DFT results

| formula | system | method | remark | result |
|---|---|---|---|---|
| Si3H8* → SiH3SiHSiH3* + H* over Si-terminated TaSi2(10-12) in the presence of 3.9 N(CH3)2 per nm² | cell cross-section 1.53 nm^2 | RPBE//rev-vdW-DF2 | the surface itself rearranges; the layer rearranges into a higher form than its reference, and a lower one may exist; an adsorbed state may be short-lived; the saddle has no imaginary mode on a rigid slab; the saddle is mainly another motion than the bond's breaking | reverse activation energy relative to the separately adsorbed products 1.44 eV |
| amorphous indium zinc oxide with an atomic In:Zn ratio of 2:1 | O atom (bonded to 4 In at 2.17 to 2.41 Å), melt-quench model no. 8, without defects | HSE06 on r2SCAN geometries | such values missed their lab check; a learned potential made the glass; the sign means little, as η is near 1 | C_Q (e²qQ/h) of ¹⁷O 2.42 MHz |
| 4H-SiC | Si-site vanadium paired with a vacancy on the C sublattice, 4H polytype, charge +2, spin 1/2, on the hexagonal site of C and the quasi-cubic site of Si, about Cs symmetry, nucleus: C with 4 Si at 1.86 to 1.97 Å, 2.85 Å from the atom with the most spin | HSE | - | smallest-magnitude principal component of the carbon-13 HFC tensor 5.92 MHz; middle principal component of the carbon-13 HFC tensor (ordered by magnitude) 7.11 MHz; largest-magnitude principal component of the carbon-13 HFC tensor 14.3 MHz; core polarisation term of the ¹³C isotropic HFCC -1.77 MHz |
| amorphous In-Ga oxide (In:Ga = 2:1) | O atom (bonded to 3 In; to 4 In without the defect; 3.01 Å from the defect) at interstitial H (charge -1; as a hydroxyl; nearest metals In at 2.5 Å, Ga at 2.7 Å, In at 2.8 Å, In at 2.8 Å and Ga at 2.9 Å) | LAK on r2SCAN geometries | such values missed their lab check; a learned potential made the glass; it may ionize in a larger cell; metals trap two of the electrons, and in HSE06 such forms are almost never as stable as charge +1; includes a lasting rearrangement of the glass | C_Q (e²qQ/h) of ¹⁷O 4.86 MHz |